Simulation summary

* am-InGaZnO₄, O atom (neighbours Zn at 1.94 Å (which has 4 O), Zn at 1.95 Å (4 O), Zn at 2.06 Å (5 O), In at 2.51 Å (6 O); 3.32 Å from the defect) at an O vacancy (charge 0; the missing O was bonded to 2 In and 2 Zn; nearest metals In at 1.7 Å, Zn at 1.8 Å, In at 2.4 Å, Ga at 3.0 Å and Zn at 3.5 Å), 1 eV broadening, energy scale calibrated to ZnO's measured peak: LAK with a full core hole on r2SCAN geometries (remark: such values missed their lab check; a learned potential made the glass; includes a lasting rearrangement of the glass) photon energy at which the O K-edge absorption cross section first reaches 0.25 Mb 531.38 eV, normalized first moment of the O K-edge XAS spectrum over 528–548 eV 538.10 eV, O K-edge XAS peak position (1st of 2 peaks) 532.8 eV, O K-edge photoabsorption peak location (no. 2 of 2) 536.5 eV